First-principles data

* FeMnSi₂ (P2₁, #4): r²SCAN theoretical density 6.11 g/cc, formation energy with respect to competing phases 37 meV atom⁻¹, cohesive energy per atom 4.60 eV atom⁻¹, electronic density of states at the Fermi level N(EF) 0.50 per eV per atom
* wurtzite TeZn: r2SCAN+rVV10 theoretical density 5.70 g/cc, formation energy with respect to competing phases 6 meV atom⁻¹, cohesive energy per atom 2.62 eV atom⁻¹; vs observed: TeZn (F-43m): cohesive energy 2.36 eV per atom; TeZn (cubic, F-43m): density 5.636 g/cm³ (single crystal, 298 K)
* alpha-GaLiO₂: r²SCAN theoretical density 5.13 g/cc, formation energy with respect to competing phases 38 meV atom⁻¹, cohesive energy per atom 4.70 eV atom⁻¹; vs observed: GaLiO2 (orthorhombic, point group mm2, Pna21): density 4.187 g/cm³ (single crystal)
* AsKMg (P4/nmm, #129): r2SCAN+rVV10 theoretical density 2.91 g/cc, formation energy with respect to competing phases -125 meV atom⁻¹, cohesive energy per atom 2.79 eV atom⁻¹
* chalcopyrite As₂GeZn: r²SCAN theoretical density 5.30 g/cc, formation energy with respect to competing phases -61 meV atom⁻¹, cohesive energy per atom 3.00 eV atom⁻¹; vs observed: density 5.32 g/cm³ (chalcopyrite)
* CdZn₂Zr₂ (P4/mbm, #127): r²SCAN theoretical density 7.49 g/cc, formation energy with respect to competing phases -11 meV atom⁻¹, cohesive energy per atom 3.37 eV atom⁻¹, electronic density of states at the Fermi level N(EF) 0.40 per eV per atom
* Ca2ZrO4 (Pbam): r²SCAN theoretical density 4.22 g/cc, formation energy with respect to competing phases -7 meV atom⁻¹, cohesive energy per atom 6.53 eV atom⁻¹
* Fe₃NaO₅ (Pnnm, #58): r2SCAN+U theoretical density 4.61 g/cc, formation energy with respect to competing phases 17 meV atom⁻¹